Calculated properties

## Nb$_3$TiLaBa$_4$O$_{15}$ (space group P3m1, No. 156)
r2SCAN meta-GGA results
electron effective mass in the ab plane: 1.7 m_e

## ZrYF$_7$ (space group P2$_1$, No. 4)
r2SCAN meta-GGA results
electron effective mass along b: 2.3 m_e
electron effective mass along [100]: 2.4 m_e

## Ni(NH$_3$)$_2$C$_2$O$_4$ (space group C2/c, No. 15)
r2SCAN+U+rVV10 results
electron mass parallel to the c-axis: 2.1 m_e
electron effective mass along b: 5.3 m_e

## FeLa$_4$Sb$_2$S$_{10}$ (space group Pbcm, No. 57)
r2SCAN meta-GGA results
electron mass parallel to the c-axis: 1.1 m_e
electron effective mass along b: 10 m_e
electron effective mass along [100]: 17 m_e